Calculated properties

Calculations on the trigonal Pd₂TeSe₆ (112̄0) surface (P3̄1m) (6.7 Å thick film) with HSE12s yield a calculated smallest direct gap of 1.252 eV. Calculations on chalcopyrite cadmium silicon arsenide with HSEsol yield a calculated widest gap near the Fermi level of 1.361 eV and a calculated gap between filled and empty levels of 1.361 eV. Experimentally, it has a band gap of 1.55 eV (chalcopyrite, 298 K, direct). Calculations on the orthorhombic CsC (010) surface (Pnma) (9.8 Å thick film) with PBEsol (remark: doubtful: the cells may differ in a second way, such as a distortion that only some of them made, so their differences needn't come from the stated change) yield a surface energy of 0.20 J/m2. With PBEsol, we obtain for hexagonal PbMgSSe (P6̄m2) (remark: doubtful) a static permittivity of 34.9. Calculations on tetragonal Cu₄FeSe₄ (I4̄2m) with PBEsol yield a net moment of 0.44 μB/atom. Calculations on the rhombohedral ordered Cd₀.₄Hg₀.₆S₀.₄Te₀.₆ (112̄0) surface (R3m) (6.6 Å thick film) with SCAN+rVV10 (remark: doubtful: it includes the strain energy of another functional's geometry) yield a surface energy of 0.29 J/m2. Calculations on the trigonal Bi₂AcLi₂Rb (112̄0) surface (P3̄m1) (7.3 Å thick film) with BEEF-vdW (remark: doubtful: it includes the strain energy of another functional's geometry) yield a surface energy of 0.55 J/m2. Calculations on the tetragonal Zn₂OSe (110) surface (I4̄2d) (5.4 Å thick film) with HSE06 yield a surface energy of 0.48 J/m2.